First-principles data

1. PZO in Amm2, (100) biaxial strain, ε = +3%: PET-MAD-S 1.6 (machine-learned potential) E$_{strained}$ − E$_{unstrained}$ 17.36 meV atom⁻¹, average in-plane stress (tensile positive) 5.659 GPa
2. NiSi2 in Fm-3m, +3% biaxial strain in the (110) plane: MACE-MPA-0 (machine-learned potential) E$_{strained}$ − E$_{unstrained}$ 14.83 meV atom⁻¹, average in-plane stress (tensile positive) 5.609 GPa
3. Al$_{8}$C$_{4}$S$_{3}$O in R3m, (0001) biaxial strain, ε = +1%: PET-OMat-S (machine-learned potential) E$_{strained}$ − E$_{unstrained}$ 2.694 meV atom⁻¹, average in-plane stress (tensile positive) 2.808 GPa
4. GaAlP2 in P-4m2, -1.2% biaxial strain in the (110) plane: PET-OMAD-S (machine-learned potential) E$_{strained}$ − E$_{unstrained}$ 2.186 meV atom⁻¹, average in-plane stress (tensile positive) -1.467 GPa
5. MgCdZn$_{2}$O$_{4}$ in Cm, uniaxial strain ∥ [010]: -1.5%: DFT (PBEsol) E$_{strained}$ − E$_{unstrained}$ 0.906 meV atom⁻¹, uniaxial stress σ (positive in tension) -1.501 GPa
6. BiScSeTe$_{2}$, ultrathin sheet, uniaxial ε = +4.8% along the shortest lattice translation: DFT (PBEsol) E$_{strained}$ − E$_{unstrained}$ 12.35 meV atom⁻¹, σ$_{2D}$ (uniaxial, tensile positive) 2.829 N/m
7. t-zirconium dioxide, (001) biaxial strain, ε = +3.6%: DFT (PBEsol) E$_{strained}$ − E$_{unstrained}$ 47.37 meV atom⁻¹, average in-plane stress (tensile positive) 18.11 GPa
8. Co$_{4}$NiSi$_{10}$ in R$\bar{3}$m, (10$\bar{1}$0) biaxial strain, ε = +2.4%: GFN1-xTB (tight binding) E$_{strained}$ − E$_{unstrained}$ 8.484 meV atom⁻¹, average in-plane stress (tensile positive) 3.855 GPa
9. Y2Cl3 in C2/m, +3.6% biaxial strain in the (001) plane, other dimensions held: DFT (PBE) E$_{strained}$ − E$_{unstrained}$ 7.289 meV atom⁻¹, average in-plane stress (tensile positive) 1.518 GPa
10. SnSi$_{3}$ in Pmma, uniaxial strain ∥ [010]: +1.5%: GFN1-xTB (tight binding) E$_{strained}$ − E$_{unstrained}$ 1.520 meV atom⁻¹, uniaxial stress σ (positive in tension) 1.285 GPa
11. orthorhombic platinum silicide, under +3% shear between [001] and [100]: CHGNet 0.3.0 (machine-learned potential) E$_{strained}$ − E$_{unstrained}$ 1.337 meV atom⁻¹, τ 0.948 GPa
12. HfSeTe, ultrathin sheet, in-plane strain: +1.2%, biaxial: DFT (PBE) E$_{strained}$ − E$_{unstrained}$ 1.917 meV atom⁻¹, mean in-plane stress (σ$_{xx}$ + σ$_{yy}$)/2 (negative in compression) 0.419 N/m
13. Sr3ZrHf2O9 in P4/mmm, +1.5% biaxial strain in the (001) plane: PET-MAD-S 1.6 (machine-learned potential) E$_{strained}$ − E$_{unstrained}$ 7.320 meV atom⁻¹, average in-plane stress (tensile positive) 5.427 GPa
14. w-BN in P63mc, +3% biaxial strain in the (0001) plane, other dimensions held: PET-MAD-S 1.6 (machine-learned potential) E$_{strained}$ − E$_{unstrained}$ 31.69 meV atom⁻¹, average in-plane stress (tensile positive) 27.02 GPa
15. In$_{2}$PSb in R3m, (11$\bar{2}$0) biaxial strain, ε = -0.8%: PET-OMAD-S (machine-learned potential) E$_{strained}$ − E$_{unstrained}$ 1.079 meV atom⁻¹, average in-plane stress (tensile positive) -0.745 GPa
16. Bi$_{2}$Sb$_{2}$S$_{3}$Te$_{3}$ in R3m, (001) biaxial strain, ε = +1%: PBE+D3(BJ) E$_{strained}$ − E$_{unstrained}$ 1.461 meV atom⁻¹, average in-plane stress (tensile positive) 0.829 GPa, harmonic mean of the directional hole effective masses 0.277 m₀
17. SnPb$_{2}$SeTe$_{2}$ in P$\bar{3}$m1, uniaxial strain ∥ [11$\bar{2}$0]: +2.4%: r2SCAN meta-GGA E$_{strained}$ − E$_{unstrained}$ 3.037 meV atom⁻¹, uniaxial stress σ (positive in tension) 1.273 GPa
18. rhombohedral BTO, (10$\bar{1}$0) biaxial strain, ε = -0.8%: rigid-ion Morse (force field) (remark: doubtful) E$_{strained}$ − E$_{unstrained}$ 1.699 meV atom⁻¹, average in-plane stress (tensile positive) -2.679 GPa
19. cobalt fluoride in P4$_{2}$/mnm, under +6.75% shear between [100] and [001]: MACE-MPA-0 (machine-learned potential) E$_{strained}$ − E$_{unstrained}$ 4.963 meV atom⁻¹, τ 1.941 GPa
20. MgGaAlO$_{4}$ in Imma, uniaxial strain ∥ [100]: -0.8%: PET-OMAD-S (machine-learned potential) E$_{strained}$ − E$_{unstrained}$ 0.468 meV atom⁻¹, uniaxial stress σ (positive in tension) -1.900 GPa
21. Ba$_{4}$Ta$_{2}$O$_{9}$ in P6$_{3}$/m, (0001) biaxial strain, ε = -1.2%: DFT (PBEsol) E$_{strained}$ − E$_{unstrained}$ 2.375 meV atom⁻¹, average in-plane stress (tensile positive) -1.841 GPa
22. TiBiFe2O6 in No. 146, uniaxially strained by -0.75% along [11-20]: PET-OMat-S (machine-learned potential) E$_{strained}$ − E$_{unstrained}$ 0.301 meV atom⁻¹, uniaxial stress σ (positive in tension) -1.083 GPa
23. VSnSe$_{3}$S, ultrathin sheet, in-plane strain: -1.6%, biaxial: MACE-MPA-0 (machine-learned potential) E$_{strained}$ − E$_{unstrained}$ 3.998 meV atom⁻¹, mean in-plane stress (σ$_{xx}$ + σ$_{yy}$)/2 (negative in compression) -1.056 N/m
24. LiScTe$_{4}$ in P2$_{1}$/c, under +2.25% shear between [010] and [001]: DFT (PBEsol) E$_{strained}$ − E$_{unstrained}$ 0.553 meV atom⁻¹, τ 0.304 GPa
25. RbVMnO$_{6}$ in Imma, (100) biaxial strain, ε = +1.5%: SevenNet-0 (machine-learned potential) E$_{strained}$ − E$_{unstrained}$ 2.719 meV atom⁻¹, average in-plane stress (tensile positive) 2.058 GPa
26. Al4As3Sb in Pmm2, -2.4% biaxial strain in the (100) plane: LAK E$_{strained}$ − E$_{unstrained}$ 13.95 meV atom⁻¹, average in-plane stress (tensile positive) -3.768 GPa
27. Ni$_{3}$GeSi$_{2}$ in Pm, uniaxial strain ∥ [001]: -1%: DFT-LDA (remark: doubtful: the k-mesh, or the interpolation on it, may be too coarse) E$_{strained}$ − E$_{unstrained}$ 0.474 meV atom⁻¹, uniaxial stress σ (positive in tension) -1.022 GPa
28. Hf2Zr3S7Se3 in P3m1, +3% biaxial strain in the (0001) plane: rev-vdW-DF2 E$_{strained}$ − E$_{unstrained}$ 18.26 meV atom⁻¹, average in-plane stress (tensile positive) 4.118 GPa
29. TaWRu$_{3}$Co$_{3}$ in P4mm, biaxially strained by +1.5% in the (001) plane, cell otherwise fixed: PET-MAD-S 1.6 (machine-learned potential) E$_{strained}$ − E$_{unstrained}$ 10.28 meV atom⁻¹, average in-plane stress (tensile positive) 8.149 GPa
30. TaCr$_{5}$N$_{6}$ in P$\bar{6}$m2, (0001) biaxial strain, ε = +1.5%: MACE-MPA-0 (machine-learned potential) E$_{strained}$ − E$_{unstrained}$ 5.342 meV atom⁻¹, average in-plane stress (tensile positive) 6.553 GPa
31. GaAl3As4 in P-3m1, -1.2% biaxial strain in the (11-20) plane: GFN1-xTB (tight binding) (remark: doubtful: it relaxed to a cell whose proportions differ from the given one's by over 8%) E$_{strained}$ − E$_{unstrained}$ 1.555 meV atom⁻¹, average in-plane stress (tensile positive) -1.377 GPa
32. 2H-molybdenum ditelluride in P6$_{3}$/mmc, uniaxial strain ∥ [11$\bar{2}$0]: +1%: vdW-DF-cx E$_{strained}$ − E$_{unstrained}$ 0.950 meV atom⁻¹, uniaxial stress σ (positive in tension) 1.079 GPa